First-principles data

| compound | symmetry | case | functional | remark | ΔE_sub [eV] |
|---|---|---|---|---|---|
| Ge3As4 | I-43d | Al substituting for Ge, 1 in 12 | PBEsol | - | -0.47 |
| HfSrSb2Te2 | #99 | Sn_Sb defect, 1 out of 8 | r2SCAN+rVV10 | doubtful: it includes the strain energy of another functional's geometry | 0.38 |
| TiSiC2 | #156 | Bi_Si defect (site 4 of 4), 1 out of 12 | PBE | - | 3.63 |
| WMo intermetallic | #12 | vanadium atom occupying a tungsten lattice site (next to 4 Mo and 4 W), 1 out of 12 | r2SCAN | - | -0.50 |
| palladium nickel silicide PdNiSi | #8 | As_Si defect (next to 4 Ni and 5 Pd), 1 out of 9 | PBEsol | - | 1.08 |
| zinc-blende gallium antimonide | #216 | Pb_Ga defect, 1 out of 16 | PBE+D3(BJ) | doubtful: it includes the strain energy of another functional's geometry | 1.25 |
| barium zirconium titanium oxide Ba2ZrTiO6 | #99 | F_O defect (next to 1 Ti), 1 out of 24 | PBEsol | - | -0.27 |
| Li6SbBi | #166 | Te_Bi defect, -0.5% biaxial strain in the (0001) plane (cubic {111}), 1 in 4 substituted | r2SCAN+rVV10 | doubtful: it includes the strain energy of another functional's geometry | -0.28 |
| SiGe | #51 | In_Si defect, 1 out of 16 | PBEsol | doubtful: it includes the strain energy of another functional's geometry | 0.86 |
| manganese palladium telluride Mn3PdTe4 | #12 | Ni_Mn defect (next to 2 Mn and 6 Te), 1 out of 12 | PBE | - | 0.13 |
| MgCaC2N4 | #12 | Na_Ca defect, 1 out of 4 | MACE-MPA-0 (machine-learned potential) | - | 2.46 |
| Al4PAs3 | Pmm2 | Cd substituting for Al (next to 4 As), 1 in 16 | PBEsol | - | 1.58 |
| PtSnS2Se2 | #6 | Ga_Sn defect, 1 out of 4 | optB88-vdW | doubtful: it includes the strain energy of another functional's geometry | 0.21 |
| lithium zinc thiophosphate | #82 | Sn_P defect, 1 out of 5 | PBEsol | - | 1.43 |
| HZO | #88 | Y_Zr defect, 1 out of 4 | SCAN | doubtful: it includes the strain energy of another functional's geometry | 2.42 |
| RbAgF3 | I4/mcm | Cs substituting for Rb, 1 in 6 | PET-OMat-S (machine-learned potential) | - | -0.03 |
| PdPb2 intermetallic | #140 | Ga_Pb defect, 1 out of 16 | PET-OMAD-S (machine-learned potential) | - | -0.07 |
| rock-salt scandium nitride | - | Zr_Sc defect, 1 out of 16 | MACE-MPA-0 (machine-learned potential) | - | -0.19 |
| MoSiC2 | P63mc | Ga substituting for Si, 1 in 8 | PBE | - | 1.15 |
| TiNbSiGe | Cm | Ta substituting for Ti, 1 in 8 | PBE | - | 0.71 |
| Ti3HfC2N2 | #6 | vanadium atom occupying a titanium lattice site (site 3 of 3), 1 out of 12 | r2SCAN | - | 1.36 |
| GaIn4As2Sb3 | #8 | Al_In defect (site 3 of 4), 1 out of 12 | PET-MAD-S 1.6+D3(BJ) (machine-learned potential) | - | -0.16 |
| MoAsBr | - | Se_Br defect in a sheet, 1 out of 12 | PET-OMat-S (machine-learned potential) | - | -0.56 |
| body-centered cubic vanadium | - | Hf_V defect, 1 out of 32 | PBEsol | doubtful: it includes the strain energy of another functional's geometry | 0.84 |